First-principles data

HCOOH* → COOH* + H* on ethylbenzene-precovered Mo(321) (1.2 molecules/nm²), 1.67 nm² cell, PhEt: ethylbenzene by optB88-vdW//rev-vdW-DF2 (remark: the same calculation in rev-vdW-DF2 missed its lab check on clean surfaces' barriers; the clean surface's cell may differ in width) → change in transition-state energy from the clean surface, with both energies relative to the gas -0.04 eV
cubic carbon (C) (space group Fd-3m), divacancy (V2) (V_{C}–V_{C}), total magnetization (μB): 1 for q = +1, 2 for q = 0 by r2SCAN (remark: the spin is unsure) → mass-weighted displacement ΔQ between charge states +1 and 0 0.44 amu^½ Å, largest atom displacement on changing charge state, +1/0 0.05 angstrom
CH3Br* dissociation to CH3* + Br* on the (110) face of Al-terminated D0₂₃ (ZrAl3-type) ZrAl3 by rev-vdW-DF2 (remark: this method missed its lab check) → forward activation barrier from the adsorbed reactant 0.27 eV, TS energy vs. gas-phase reactant -0.16 eV
CH2NC* → CHNC* + H* on Al/Ru-terminated RuAl(110) by RPBE//rev-vdW-DF2 (remark: the barrier may be far too high, as the path may not begin at the reactant's lowest pose) → forward activation barrier from the adsorbed reactant 0.70 eV